DFT results

r2SCAN meta-GGA run on RhSn2 (I4/mcm), +1% equibiaxial strain in (110) finished: strain along the (110) plane normal = -0.807 %